formula, symmetry, experiment, theory, calculated band gap with spin-orbit coupling [eV]
sodium plutonium telluride (NaPu2Te3), "Immm, orthorhombic", -, r2SCAN+rVV10, 0.00
Rh-Ir-Pt compound Rh4Ir4Pt5, "I4/m, tetragonal", -, r2SCAN meta-GGA, 0.00
La5Bi4As, I4/mmm, -, HSE06 hybrid DFT, 0.00
plutonium copper silicide (Pu2CuSi2), "C2/m, monoclinic", -, r2SCAN meta-GGA, 0.00
Li2La3CmSb2O12, "P1, triclinic", -, r2SCAN meta-GGA, 3.64
tantalum tungsten sulfide (Ta3WS8), "Imm2, orthorhombic", -, r2SCAN+rVV10, 0.00
iridium platinum boride (Ir3PtB3), "R-3, rhombohedral", -, r2SCAN meta-GGA, 0.00
V4AuAl3, Immm, -, r2SCAN meta-GGA, 0.00
Ba2MgAu, P4/mmm, -, r2SCAN meta-GGA, 0.00
Ag-Au-In compound Ag6Au3In2, "C2/m, monoclinic", -, r2SCAN meta-GGA, 0.00
Ca-Cd-Pb compound CaCdPb, "P-62m, hexagonal", -, r2SCAN meta-GGA, 0.00
ordered YSb0.5P0.5, "R-3m, rhombohedral", -, HSE06 hybrid DFT, 0.00
Sr-Au-Al-Sn compound Sr2Au4AlSn3, "P-4m2, tetragonal", -, r2SCAN meta-GGA, 0.00
cubic Laves phase SrPt2, -, "band gap = 0 eV (C15, a metal, no gap)", r2SCAN meta-GGA, 0.00
platinum selenide (Pt2Se3), "R-3m, rhombohedral", -, HSE06 hybrid DFT, 0.00
HI2, "C2/m, monoclinic", -, HSE06 hybrid DFT, 0.00
PdSiSb, "P21/c, monoclinic", -, HSE06 hybrid DFT, 0.00
yttrium tantalum chromium carbide (YTa2CrC4), "Cmcm, orthorhombic", -, r2SCAN meta-GGA, 0.00
Y-Rh-Sn compound YRh3Sn2, "P6/mmm, hexagonal", -, r2SCAN meta-GGA, 0.00
Mn-Ag-Au-Zn compound MnAgAuZn, "F-43m, cubic", -, r2SCAN meta-GGA, 0.00
nickel tin sulfide (Ni9Sn2S2), "I-4m2, tetragonal", -, r2SCAN meta-GGA, 0.00
La6Ge2TeSe3, "C2/m, monoclinic", -, r2SCAN+rVV10, 0.00
cobalt iridium niobium selenide (Co2IrNb4Se12), "C2/m, monoclinic", -, r2SCAN+rVV10, 0.00
cobalt vanadium iodide (CoVI6), "C2/m, monoclinic", -, r2SCAN+U+rVV10, 0.00
yttrium silver indium sulfide (Y3Ag4InS8), "R-3m, rhombohedral", -, HSE06 hybrid DFT, 0.65
Pd-Pt-In compound Pd4Pt5In4, "I4/m, tetragonal", -, r2SCAN meta-GGA, 0.00
barium indium antimonide (Ba3In2Sb4), "C2/m, monoclinic", -, HSE06 hybrid DFT, 0.00
Cr-Co-Pt compound Cr2CoPt9, "P4/mmm, tetragonal", -, r2SCAN meta-GGA, 0.00
bismuth platinum telluride (BiPtTe), "P21/m, monoclinic", "BiPtTe (pyrite type): band gap = 0 eV (a metal, no gap)", HSE06 hybrid DFT, 0.00
Sr-Pt-In compound Sr2Pt4In3, "Cmce, orthorhombic", -, r2SCAN meta-GGA, 0.00
Fe-Ni-Pt-Cu compound Fe2NiPt4Cu, "P4mm, tetragonal", -, r2SCAN meta-GGA, 0.00
Sr-Pd-Bi compound Sr3Pd2Bi3, "Cmcm, orthorhombic", -, r2SCAN+rVV10, 0.00